Computed values

Task: estimate the r²SCAN+rVV10 result for Sr2Au2Sb [C2/m].
Answer: wavelength (dip in reflectance) 550 nm and reflectance (dip in reflectance) 41 %

Task: estimate the r2SCAN meta-GGA result for NbIrPd [Cmcm].
Answer: wavelength (dip in reflectance) 720 nm and reflectance (dip in reflectance) 54 %

Task: estimate the r²SCAN+rVV10 result for Cs3Ag2CaCl9 [P-3m1].
Answer: wavelength (dip in reflectance) 500 nm and reflectance (dip in reflectance) 0.0 %

Task: estimate the r2SCAN meta-GGA result for ZrAu5 [C2/m].
Answer: wavelength (dip in reflectance) 540 nm and reflectance (dip in reflectance) 44 %

Task: estimate the r2SCAN meta-GGA result for NbZnAl [Imma].
Answer: wavelength (dip in reflectance) 470 nm and reflectance (dip in reflectance) 50 %

Task: estimate the r2SCAN meta-GGA result for La2Ir4ZnSi3 [P-4m2].
Answer: wavelength (dip in reflectance) 440 nm and reflectance (dip in reflectance) 44 %

Q: What does r2SCAN meta-GGA give for LaIn2S4 [Cmcm]?
A: The wavelength (dip in reflectance) is 610 nm and the reflectance (dip in reflectance) is 16 %.

Q: What does r2SCAN meta-GGA give for YbNiCu4 [F-43m]?
A: The wavelength (dip in reflectance) is 720 nm and the reflectance (dip in reflectance) is 59 %.

Task: estimate the r2SCAN meta-GGA result for CaRuRh2Ga4 [R-3m].
Answer: wavelength (dip in reflectance) 440 nm and reflectance (dip in reflectance) 43 %

Q: What does r2SCAN meta-GGA give for LaCo2As2 [P4/nmm]?
A: The wavelength (dip in reflectance) is 510 nm and the reflectance (dip in reflectance) is 37 %.

Q: What does r²SCAN+rVV10 give for PuICl [P3m1]?
A: The wavelength (dip in reflectance) is 540 nm and the reflectance (dip in reflectance) is 10 %.

Task: estimate the r2SCAN meta-GGA result for La2IrIn8 [P4/mmm].
Answer: wavelength (dip in reflectance) 720 nm and reflectance (dip in reflectance) 62 %

Q: What does r2SCAN meta-GGA give for Fe5Co3 [Cmmm]?
A: The wavelength (dip in reflectance) is 520 nm and the reflectance (dip in reflectance) is 51 %.

Task: estimate the r²SCAN+rVV10 result for CaZnBi2 [I4/mmm].
Answer: wavelength (dip in reflectance) 740 nm and reflectance (dip in reflectance) 36 %

Task: estimate the r2SCAN meta-GGA result for Sr2IrInN [P4/mmm].
Answer: wavelength (dip in reflectance) 460 nm and reflectance (dip in reflectance) 42 %

Q: What does r2SCAN meta-GGA give for Li2AgAl [F-43m]?
A: The wavelength (dip in reflectance) is 400 nm and the reflectance (dip in reflectance) is 8 %.

Q: What does r2SCAN meta-GGA give for SrMg6Ag2 [P4/mmm]?
A: The wavelength (dip in reflectance) is 690 nm and the reflectance (dip in reflectance) is 79 %.

Task: estimate the r2SCAN meta-GGA result for zirconium diarsenide [Pnma].
Answer: wavelength (dip in reflectance) 670 nm and reflectance (dip in reflectance) 49 %

Task: estimate the r2SCAN meta-GGA result for Mg4RhAu [C2/m].
Answer: wavelength (dip in reflectance) 610 nm and reflectance (dip in reflectance) 56 %

Q: What does r²SCAN+rVV10 give for PdSnBi [F-43m]?
A: The wavelength (dip in reflectance) is 610 nm and the reflectance (dip in reflectance) is 61 %.

Q: What does r2SCAN meta-GGA give for Sc4Ru3Ge [R-3m]?
A: The wavelength (dip in reflectance) is 560 nm and the reflectance (dip in reflectance) is 42 %.

Task: estimate the r2SCAN meta-GGA result for Zr4Ru7Ge6 [Im-3m].
Answer: wavelength (dip in reflectance) 460 nm and reflectance (dip in reflectance) 50 %

Q: What does r2SCAN meta-GGA give for Fe4Co3 [R-3m]?
A: The wavelength (dip in reflectance) is 430 nm and the reflectance (dip in reflectance) is 50 %.

Q: What does r2SCAN meta-GGA give for MoIrPt2 [Pmm2]?
A: The wavelength (dip in reflectance) is 720 nm and the reflectance (dip in reflectance) is 66 %.

Q: What does r2SCAN meta-GGA give for MgAg2 [I4/mmm]?
A: The wavelength (dip in reflectance) is 430 nm and the reflectance (dip in reflectance) is 46 %.

Task: estimate the r2SCAN meta-GGA result for LaYSbO2 [I4mm].
Answer: wavelength (dip in reflectance) 540 nm and reflectance (dip in reflectance) 9 %

Task: estimate the r2SCAN meta-GGA result for Zr2Ir5AlB2 [P4/mbm].
Answer: wavelength (dip in reflectance) 620 nm and reflectance (dip in reflectance) 46 %

Q: What does r2SCAN meta-GGA give for MgZr6In [P4/mmm]?
A: The wavelength (dip in reflectance) is 420 nm and the reflectance (dip in reflectance) is 50 %.

Task: estimate the r²SCAN+rVV10 result for La4GaAsSe2 [P2/m].
Answer: wavelength (dip in reflectance) 390 nm and reflectance (dip in reflectance) 25 %

Q: What does r2SCAN meta-GGA give for Sc4Pd3Au [R-3m]?
A: The wavelength (dip in reflectance) is 440 nm and the reflectance (dip in reflectance) is 20 %.

Task: estimate the r2SCAN meta-GGA result for NiRhSn4 [I4/mcm].
Answer: wavelength (dip in reflectance) 490 nm and reflectance (dip in reflectance) 51 %

Q: What does r2SCAN meta-GGA give for ScSbSe [P4/nmm]?
A: The wavelength (dip in reflectance) is 410 nm and the reflectance (dip in reflectance) is 31 %.